We ran DD-PBE0 on N_O in amorphous In-Ga-Zn-O (In:Ga:Zn = 3:1:1) (EF − E_CBM = 0, vs. ½N₂ and ½O₂) (remark: a learned potential made the glass; not checked against measurements, and a related check on crystals missed) and found that its standard deviation over sites of the formation energy (charge +1) is 0.50 eV and its standard deviation over sites of the formation energy (charge -1) is 0.23 eV.
We ran DFT-r2SCAN on Cl_O in amorphous In-Ga-Zn-O (In:Ga:Zn = 4:2:3) (EF − E_CBM = 0, vs. ½Cl₂ and ½O₂) (remark: a learned potential made the glass; not checked against measurements) and found that its standard deviation over sites of the formation energy (charge +1) is 0.54 eV.
We ran DFT-HSE06 on the Cl_O defect in melt-quenched amorphous InGaZnO₄ (quench rate: 3 K/ps) (EF − E_CBM = 0, vs. ½Cl₂ and ½O₂) (remark: a learned potential made the glass; not checked against measurements; some of its traps are shallow in r2SCAN, and may ionise in a larger cell) and found that its standard deviation over sites of the formation energy (charge -1) is 0.66 eV.
When single hydrogen atom at an oxygen vacancy site in amorphous In-Ga-Zn oxide, cation ratio In:Ga:Zn = 1:2:1 (EF − E_CBM = 0, vs. ½O₂ and ½H₂) is calculated with DD-PBE0 (remark: a learned potential made the glass; not checked against measurements), the standard deviation over sites of the formation energy (charge +1) is 0.33 eV.
We ran DFT-HSE06 on F_O in amorphous In-Ga-Zn-O (In:Ga:Zn = 2:1:1) (EF − E_CBM = 0, vs. ½F₂ and ½O₂) (remark: a learned potential made the glass; not checked against measurements; some sites trap no further electrons) and found that its standard deviation over sites of the formation energy (charge +1) is 0.39 eV.
We ran HSE06 (relaxed in HSE06) on an O vacancy with two H inside, in amorphous InZnO (cation ratio In:Zn = 1:3) (EF − E_CBM = 0, vs. ½O₂ and ½H₂) (remark: a learned potential made the glass; not checked against measurements) and found that its standard deviation over sites of the formation energy (charge +2) is 0.39 eV and its standard deviation over sites of the formation energy (charge 0) is 0.28 eV.
We ran DFT-HSE06 on N_O in amorphous In-Ga-Zn-O (In:Ga:Zn = 3:2:1) (EF − E_CBM = 0, vs. ½N₂ and ½O₂) (remark: a learned potential made the glass; not checked against measurements, and a related check on crystals missed) and found that its standard deviation over sites of the formation energy (charge +1) is 0.46 eV and its standard deviation over sites of the formation energy (charge -1) is 0.33 eV.
We ran DFT-r2SCAN on a single H trapped at an O vacancy in amorphous In–Zn–O with an In:Zn cation ratio of 1:1 (EF − E_CBM = 0, vs. ½O₂ and ½H₂) (remark: a learned potential made the glass; not checked against measurements) and found that its standard deviation over sites of the formation energy (charge +1) is 0.25 eV.
We ran HISS on H at an interstitial site in a-In₂O₃ (EF = E_CBM, μ = ½E(H₂)) (remark: a learned potential made the glass; not checked against measurements) and found that its standard deviation over sites of the formation energy (charge +1) is 0.26 eV and its standard deviation over sites of the formation energy (charge -1, counting only the hydride at -1) is 0.36 eV.
When F_O in amorphous In-Ga-Zn-O (In:Ga:Zn = 1:3:6) (EF − E_CBM = 0, vs. ½F₂ and ½O₂) is calculated with DFT-HSE06 (remark: a learned potential made the glass; not checked against measurements), the standard deviation over sites of the formation energy (charge +1) is 0.26 eV.
When chlorine interstitial (Cl_i) in a-In-Ga-Zn-O with In:Ga:Zn = 2:1:2 (EF = E_CBM, μ = ½E(Cl₂)) is calculated with HISS (remark: a learned potential made the glass; not checked against measurements), the standard deviation over sites of the formation energy (charge -1) is 0.44 eV.
When an O vacancy holding one H in amorphous In-Ga oxide (In:Ga = 2:1) (Fermi level at the conduction band minimum, against ½O2 and ½H2) is calculated with HISS (remark: a learned potential made the glass; not checked against measurements), the standard deviation over sites of the formation energy (charge +1) is 0.40 eV.
We ran HISS on a single H trapped at an O vacancy in amorphous Ga–Zn–O with an Ga:Zn cation ratio of 2:1 (EF − E_CBM = 0, vs. ½O₂ and ½H₂) (remark: a learned potential made the glass; not checked against measurements; some of its traps are shallow in r2SCAN, and may ionise in a larger cell) and found that its standard deviation over sites of the formation energy (charge -1) is 0.52 eV.
We ran HISS on chlorine interstitial (Cl_i) in a-In-Ga-Zn-O with In:Ga:Zn = 4:1:1 (EF = E_CBM, μ = ½E(Cl₂)) (remark: a learned potential made the glass; not checked against measurements) and found that its standard deviation over sites of the formation energy (charge -1) is 0.52 eV.
When N_O in amorphous In-Ga-Zn-O (In:Ga:Zn = 5:1:3) (EF − E_CBM = 0, vs. ½N₂ and ½O₂) is calculated with DD-PBE0 (remark: a learned potential made the glass; not checked against measurements, and a related check on crystals missed), the standard deviation over sites of the formation energy (charge +1) is 0.37 eV and the standard deviation over sites of the formation energy (charge -1) is 0.41 eV.
We ran DFT-HSE06 on interstitial H in amorphous In-Ga oxide (In:Ga = 3:1) (Fermi level at the conduction band minimum, against ½H2) (remark: a learned potential made the glass; not checked against measurements; some of its traps are shallow in r2SCAN, and may ionise in a larger cell) and found that its standard deviation over sites of the formation energy (charge -1) is 0.49 eV and its standard deviation over sites of the formation energy (charge -1, counting only the hydride at -1) is 0.34 eV.
We ran DD-PBE0 on oxygen vacancy (V_O) in amorphous indium zinc oxide with In:Zn = 1:5 (EF = E_CBM, μ = ½E(O₂)) (remark: a learned potential made the glass; not checked against measurements) and found that its standard deviation over sites of the formation energy (charge +2) is 0.63 eV.
We ran HISS on F_O in amorphous In-Ga-Zn-O (In:Ga:Zn = 2:3:1) (EF − E_CBM = 0, vs. ½F₂ and ½O₂) (remark: a learned potential made the glass; not checked against measurements; some of its traps are shallow in r2SCAN, and may ionise in a larger cell) and found that its standard deviation over sites of the formation energy (charge -1) is 0.73 eV.
We ran DD-PBE0 on hydrogen interstitial (H_i) in a-In-Ga-Zn-O with In:Ga:Zn = 1:3:2 (EF = E_CBM, μ = ½E(H₂)) (remark: a learned potential made the glass; not checked against measurements; some of its traps are shallow in r2SCAN, and may ionise in a larger cell) and found that its standard deviation over sites of the formation energy (charge -1) is 0.30 eV.
We ran HSE06 (relaxed in HSE06) on the nitrogen-on-oxygen substitutional defect in Ga₂O₃ (amorphous) (EF − E_CBM = 0, vs. ½N₂ and ½O₂) (remark: a learned potential made the glass; not checked against measurements, and a related check on crystals missed) and found that its standard deviation over sites of the formation energy (charge +1) is 0.41 eV, its standard deviation over sites of the formation energy (charge 0) is 0.20 eV and its standard deviation over sites of the formation energy (charge -1) is 0.30 eV.
We ran DD-PBE0 on fluorine interstitial (F_i) in a-In-Ga-Zn-O with In:Ga:Zn = 1:4:1 (EF = E_CBM, μ = ½E(F₂)) (remark: a learned potential made the glass; not checked against measurements) and found that its standard deviation over sites of the formation energy (charge -1) is 0.33 eV.
We ran HISS on interstitial H in amorphous Ga-Zn oxide (Ga:Zn = 1:2) (Fermi level at the conduction band minimum, against ½H2) (remark: a learned potential made the glass; not checked against measurements; some of its traps are shallow in r2SCAN, and may ionise in a larger cell) and found that its standard deviation over sites of the formation energy (charge -1) is 0.26 eV.
When an O vacancy in amorphous In-Ga-Zn oxide (In:Ga:Zn = 5:1:6) (Fermi level at the conduction band minimum, against ½O2) is calculated with DFT-r2SCAN (remark: a learned potential made the glass; not checked against measurements; some of its traps are shallow in r2SCAN, and may ionise in a larger cell), the standard deviation over sites of the formation energy (charge 0) is 0.39 eV.
When substitutional N on the O site in amorphous In-Ga-O (In:Ga = 1:1) (EF − E_CBM = 0, vs. ½N₂ and ½O₂) is calculated with HISS (remark: a learned potential made the glass; not checked against measurements, and a related check on crystals missed; a single hole may be bound too weakly), the standard deviation over sites of the formation energy (charge 0) is 0.18 eV.